Calculated properties

Within r²SCAN, diffusion of interstitial S in zinc blende GaAs (space group F-43m) (path: the lowest for long-range travel, charge 0) (remark: this method missed its lab check) is found to have an activation energy for migration under hydrostatic strain, volume change -1.5% of 0.793 eV, an activation energy for migration under hydrostatic strain, volume change +1.5% of 0.749 eV, an activation energy for migration in the most favorable orientation, (001) biaxial strain of -2% of 0.760 eV, an activation energy for migration in the most favorable orientation, (001) biaxial strain of +2% of 0.711 eV, an activation energy for migration in the most favorable orientation, uniaxially stressed along [110] to -1% strain of 0.769 eV and an activation energy for migration in the most favorable orientation, uniaxially stressed along [110] to +1% strain of 0.786 eV. Diffusion of interstitial Ni in zircon-type HfSiO4 (path: the lowest for long-range travel along one line, charge 0) was studied in r²SCAN (remark: not checked against measurements), where its activation energy for migration under hydrostatic strain, volume change -1.5% equals 0.178 eV, its activation energy for migration under hydrostatic strain, volume change +1.5% equals 0.169 eV, its migration energy at -2% biaxial strain in the (001) plane equals 0.232 eV, its migration energy at +2% biaxial strain in the (001) plane equals 0.122 eV, its activation energy for migration in the most favorable orientation, uniaxially stressed along [100] to -1% strain equals 0.212 eV and its activation energy for migration in the most favorable orientation, uniaxially stressed along [100] to +1% strain equals 0.181 eV. Within r²SCAN, diffusion of interstitial Ni in sinoite (Si2N2O) (path: the lowest for long-range travel along one line, charge +1) (remark: a rival form or path lies close; the supercell may bias an open shell's anisotropy; a doubtful electronic state; not checked against measurements) is found to have an activation energy for migration under hydrostatic strain, volume change -1.5% of 0.250 eV, an activation energy for migration under hydrostatic strain, volume change +1.5% of 0.137 eV, a migration energy at +2% biaxial strain in the (001) plane of 0.100 eV, a migration energy at -1% strain under uniaxial stress along [100] of 0.182 eV and a migration energy at +1% strain under uniaxial stress along [100] of 0.196 eV. Within r²SCAN, diffusion of interstitial Pd in monoclinic ZrO2 (space group P2_1/c) (path: the lowest for long-range travel within one plane, charge +2) (remark: a rival form or path lies close; not checked against measurements) is found to have an activation energy for migration under hydrostatic strain, volume change -1.5% of 3.800 eV, an activation energy for migration under hydrostatic strain, volume change +1.5% of 3.288 eV, a migration energy at -2% biaxial strain in the (001) plane of 2.963 eV, a migration energy at -1% strain under uniaxial stress along [100] of 3.583 eV and a migration energy at +1% strain under uniaxial stress along [100] of 3.463 eV. Within r²SCAN, S migration by the vacancy mechanism in alpha-Al2O3 (space group R-3c) (path: the lowest for long-range travel within one plane, on O's site, paired with a vacancy of O, charge 0) (remark: a rival form or path lies close; a doubtful electronic state; not checked against measurements) is found to have an activation energy for migration under hydrostatic strain, volume change -1.5% of 4.904 eV, an activation energy for migration under hydrostatic strain, volume change +1.5% of 4.678 eV, a migration energy at -2% biaxial strain in the (001) plane of 5.074 eV, a migration energy at +2% biaxial strain in the (001) plane of 4.432 eV, an activation energy for migration in the most favorable orientation, uniaxially stressed along [100] to -1% strain of 4.859 eV and an activation energy for migration in the most favorable orientation, uniaxially stressed along [100] to +1% strain of 4.742 eV.